Simulation summary

[rev-vdW-DF2] bare m-HfO2(001) surface, ordered monolayer of the thiol C12H26S (R-SH → RS* + H*, R = dodecyl, H* on a surface anion) (remark: this kind of calculation missed its lab check; at one density or more, includes a rearrangement of the surface): surface coverage giving the lowest energy per molecule, out of 2.53 and 3.79 = 3.79 molecules/nm²
[BEEF-vdW on rev-vdW-DF2 geometries] bare anatase TiO2(101), ordered monolayer of the carboxylic acid C3H6O2 (R-COOH → RCOO* + H*, R = ethyl, H* on a surface anion) (remark: this kind of calculation missed its lab check; at one density or more, protons moved, so the layer isn't quite the equation's product): molecular areal density of lowest energy per molecule (candidates 2.58, 3.45 and 5.17) = 3.45 molecules/nm²
[BEEF-vdW on rev-vdW-DF2 geometries] clean Cu(100) single-crystal surface, ordered monolayer of the alkyne C6H10 (R-C≡CH → RCC* + ½ H2, R = butyl) (remark: this kind of calculation missed its lab check): molecular areal density of lowest energy per molecule (candidates 3.94, 4.51 and 5.26) = 4.51 molecules/nm²
[rev-vdW-DF2] bare α-Al2O3(0001), ordered monolayer of the amine C4H11N (R-NH2 → RNH2*, R = butyl) (remark: this kind of calculation missed its lab check): molecular areal density of lowest energy per molecule (candidates 2.56, 3.41 and 5.11) = 2.56 molecules/nm²
[rev-vdW-DF2] bare Mo(110), ordered monolayer of the thiol C6H6S (R-SH → RS* + ½ H2, R = phenyl) (remark: this kind of calculation missed its lab check): molecular areal density of lowest energy per molecule (candidates 3.58, 4.09 and 4.77) = 3.58 molecules/nm²
[optB88-vdW on rev-vdW-DF2 geometries] bare Au(111), ordered monolayer of the phosphonic acid C8H19O3P (R-PO(OH)2 → RPO3* + H2, R = octyl) (remark: this kind of calculation missed its lab check; without the herringbone reconstruction): molecular areal density of lowest energy per molecule (candidates 3.43, 3.92 and 4.58) = 3.92 molecules/nm²
[BEEF-vdW on rev-vdW-DF2 geometries] bare rutile SnO2(110), ordered monolayer of the thiol C12H26S (R-SH → RS* + H*, R = dodecyl, H* on a surface anion) (remark: this kind of calculation missed its lab check; sensitive to the slab's thickness; at one density or more, the slab's gap closes, so charge may pass between its sides): molecular areal density of lowest energy per molecule (candidates 2.33, 3.11 and 4.66) = 2.33 molecules/nm²
[BEEF-vdW on rev-vdW-DF2 geometries] bare m-ZrO2(-111) surface, ordered monolayer of the phosphonic acid C18H39O3P (R-PO(OH)2 → RPO3H* + H*, R = octadecyl, H* on a surface anion) (remark: this kind of calculation missed its lab check; at one density or more, a proton has passed between the heads, so the equation gives their average form; at one density or more, protons moved, so the layer isn't quite the equation's product): surface coverage giving the lowest energy per molecule, out of 2.25 and 4.51 = 2.25 molecules/nm²
[optB88-vdW on rev-vdW-DF2 geometries] bare monoclinic WO3(001), ordered monolayer of the sulfonic acid C10H5F17O3S (R-SO3H → RSO3* + H*, R = 1H,1H,2H,2H-perfluorodecyl, H* on a surface anion) (remark: this kind of calculation missed its lab check; at one density or more, protons moved, so the layer isn't quite the equation's product): surface coverage giving the lowest energy per molecule, out of 1.84 and 3.69 = 3.69 molecules/nm²
[r²SCAN+rVV10 on rev-vdW-DF2 geometries] clean TiN(100) surface, ordered monolayer of the phosphonic acid C12H27O3P (R-PO(OH)2 → RPO3H* + ½ H2, R = dodecyl) (remark: this kind of calculation missed its lab check): molecular areal density of lowest energy per molecule (candidates 3.2, 3.74 and 4.48) = 4.48 molecules/nm²
[BEEF-vdW on rev-vdW-DF2 geometries] clean Ag(111) single-crystal surface, ordered monolayer of the thiol C6H6S (R-SH → RS* + ½ H2, R = phenyl) (remark: this kind of calculation missed its lab check; without the metal adatoms that real thiolates bind): molecular areal density of lowest energy per molecule (candidates 3.47, 3.97 and 4.63) = 3.47 molecules/nm²
[r²SCAN+rVV10 on rev-vdW-DF2 geometries] α-quartz SiO2(0001) with 9.7 geminal silanols per nm², ordered monolayer of the silanetriol C10H7F17O3Si (O-H* + R-Si(OH)3 → O-Si(OH)2R* + H2O, R = 1H,1H,2H,2H-perfluorodecyl) (remark: this kind of calculation missed its lab check; the silanes aren't cross-linked): surface coverage giving the lowest energy per molecule, out of 2.44 and 3.25 = 2.44 molecules/nm²
[rev-vdW-DF2] clean Co(0001) single-crystal surface, ordered monolayer of the phosphonic acid C12H27O3P (R-PO(OH)2 → RPO3* + H2, R = dodecyl) (remark: this kind of calculation missed its lab check): molecular areal density of lowest energy per molecule (candidates 3.17, 3.81 and 4.76) = 4.76 molecules/nm²
[rev-vdW-DF2] clean Ru(0001) single-crystal surface, ordered monolayer of the thiol C12H23F3S (R-SH → RS* + ½ H2, R = 12,12,12-trifluorododecyl) (remark: this kind of calculation missed its lab check): molecular areal density of lowest energy per molecule (candidates 3.17, 3.97 and 4.54) = 3.17 molecules/nm²
[rev-vdW-DF2] clean Cu2O(111) surface, ordered monolayer of the thiol C2H6S (R-SH → RS* + H*, R = ethyl, H* on a surface anion) (remark: this kind of calculation missed its lab check; a non-stoichiometric surface may be more stable; at one density or more, the molecules pull a cation off the surface, and may etch it; at one density or more, includes a rearrangement of the surface): surface coverage giving the lowest energy per molecule, out of 3.23 and 4.84 = 3.23 molecules/nm²
[rev-vdW-DF2] bare wurtzite ZnO(10-10), ordered monolayer of the phosphonic acid C4H11O3P (R-PO(OH)2 → RPO3H* + H*, R = butyl, H* on a surface anion) (remark: this kind of calculation missed its lab check; at one density or more, a proton has passed between the heads, so the equation gives their average form; at one density or more, protons moved, so the layer isn't quite the equation's product): molecular areal density of lowest energy per molecule (candidates 2.39, 2.98 and 3.98) = 2.39 molecules/nm²